MnCoNi6 [P4/mmm] / PBE / magnetic moment: 1.1 μ_B/atom
TaCo2 [Fd-3m], biaxially strained by +1% in the (111) plane / PBE / magnetic moment: 0.2 μ_B/atom
Mn2GaAl2Ge [P4mm] / PBE / magnetic moment: 0.7 μ_B/atom
Co3Ag [P-6m2], with the lattice vectors of Co3Pd / PBEsol / magnetic moment: 1.2 μ_B/atom
MnTe [Fm-3m] / HSE06 (remark: not the ground state) / magnetic moment: 2.5 μ_B/atom
Mn2As [P-62m], on the lattice of Mn2P / LAK / magnetic moment: 1.7 μ_B/atom
BaSrRu2O6 [P4/mmm], biaxially strained by -1.5% in the (001) plane / LDA (remark: doubtful) / magnetic moment: 0.3 μ_B/atom
BiVAs2Cl2 [P-6m2] / PBE+D3(BJ) / magnetic moment: 0.1 μ_B/atom
Eu2Pt2In [C2/c] / PBE+U / magnetic moment: 2.9 μ_B/atom
Co4Pt3Pd [Pmmm], at 16 GPa / LDA / magnetic moment: 1.0 μ_B/atom
SrMgNi4O8 [I-4m2], ↑↓↑↓ spin stacking of (100) planes / PBEsol / magnetic moment: 0.0 μ_B/atom
LaFeO3 [R-3c], magnetic ordering: ferromagnetic / LDA / magnetic moment: 0.6 μ_B/atom [expt.: LaFeO3 (orthorhombic perovskite, Pnma): saturation moment per atom 0.0088 μB (single crystal, in a saturating field, weak ferromagnetic moment of canted antiferromagnet)]